First-principles data

Within HSE06@PBE, a neutral Se vacancy (VSe) in ZnGa2S2Se2 in Cmm2 (28-atom cell) is found to have a calculated width of the largest electronic gap close to E_F of 2.193 eV and a calculated occupied-unoccupied gap of 2.193 eV.
LaIn2N3 in P-3m1 was studied in HSEsol, where its calculated width of the largest electronic gap close to E_F equals 1.242 eV and its calculated occupied-unoccupied gap equals 1.242 eV.
Within PBE+D3, GaAlSb2 in Pmc21 is found to have a calculated width of the largest electronic gap close to E_F of 0.504 eV and a calculated occupied-unoccupied gap of 0.504 eV.
Within mBJ, ordered ZnS0.5Te0.5 in R3m is found to have a calculated width of the largest electronic gap close to E_F of 1.599 eV and a calculated occupied-unoccupied gap of 1.599 eV. In experiments on ZnS0.5Te0.5 (alloy), the band gap is 2.36 eV.
Within PBE0@PBE, a neutral Al-on-Ga antisite (AlGa) (site 2 of 2) in Ga2AlBN4 in Pm (32-atom cell) is found to have a calculated width of the largest electronic gap close to E_F of 4.585 eV and a calculated occupied-unoccupied gap of 4.585 eV.
Ge substituting for Si in alpha-quartz SiO2 in P3221 (1 in 9) was studied in HSE06@PBE, where its calculated width of the largest electronic gap close to E_F equals 7.219 eV and its calculated occupied-unoccupied gap equals 7.219 eV. Measurements on undoped SiO2 (quartz, P3121) find a band gap of 9.0 eV (approximate).
Within GGA-PBE, a substitutional Cl impurity at the S site (ClS) (next to 3 Cd and 1 Mg) in MgCd2S2Se in Cm (under -2.4% of biaxial strain in the (11-20) plane (on the ordered crystal's own axes), 1 in 8) is found to have a calculated width of the largest electronic gap close to E_F of 0.997 eV and a calculated occupied-unoccupied gap of 0.000 eV.
A substitutional S impurity at the Te site (STe) (site 1 of 3) in Pb6SeTe5 in P2/m (1 in 10) was studied in HSE06@PBE, where its calculated width of the largest electronic gap close to E_F equals 0.714 eV and its calculated occupied-unoccupied gap equals 0.714 eV.